First-principles data

Formula  Symmetry  Case  Functional  Remark  Result
pyrochlore calcium pyrotantalate  -  $\mathrm{Pt_{Ta}}$, 1 out of 8  HSE06  doubtful: the run may have ended in a false, metastable or unconverged electronic or spin state  calculated energy gap between occupied and unoccupied states 0.000 eV
NaFe2BiO6  R3  neutral Bi vacancy, 40-atom cell  HSE06  -  calculated energy gap between occupied and unoccupied states 0.000 eV; cell spin magnetic moment 29 Bohr magnetons; largest on-site spin moment 3.569 Bohr magnetons
chalcopyrite copper aluminum selenide  -  $\mathrm{Te_{Cu}}$, 1 out of 8  PBEsol  -  calculated energy gap between occupied and unoccupied states 0.000 eV
dibarium germanate  I4/mmm  $\mathrm{Na_{Ba}}$, 1 out of 10  DD-r²SCANH  -  calculated energy gap between occupied and unoccupied states 0.000 eV; cell spin magnetic moment 1 Bohr magnetons; largest on-site spin moment 0.070 Bohr magnetons